First-principles data

- Cd2ZnSeTe2 (space group P3m1), +1.6% biaxial strain in the (10-10) plane: PBEsol strain energy 3.070 meV/atom, half-trace of the in-plane stress tensor (compression negative) 1.085 GPa
- 4H-germanium, +3% (0001) biaxial strain: PBE strain energy 17.61 meV/atom, half-trace of the in-plane stress tensor (compression negative) 3.778 GPa
- m-hafnium(IV) oxide, +1% [010] uniaxial strain: PBE strain energy 0.918 meV/atom, tension-positive uniaxial stress 2.600 GPa
- YPbPS (space group P4/mmm), -3% (001) biaxial strain: PW91 strain energy 30.06 meV/atom, half-trace of the in-plane stress tensor (compression negative) -6.918 GPa
- CdZnF4 (space group Cmmm), -2% uniaxial strain along [100]: PET-OMAD-S+D3(BJ) (machine-learned potential) strain energy 1.775 meV/atom, tension-positive uniaxial stress -2.131 GPa
- V4Zn5 (space group I4/mmm), +1.6% (001) biaxial strain: MACE-MPA-0 (machine-learned potential) strain energy 2.386 meV/atom, half-trace of the in-plane stress tensor (compression negative) 1.734 GPa
- ordered Mg0.25Cd0.5Hg0.25Te (space group Pm), sheared by +1.12% between the [010] and [100] axes: LDA strain energy 0.209 meV/atom, tangential stress 0.179 GPa
- PdNiGe2 (space group Pmn21), ε = +1% along [100], all other strain components zero: PET-MAD-S 1.6 (machine-learned potential) strain energy 0.704 meV/atom, tension-positive uniaxial stress 1.511 GPa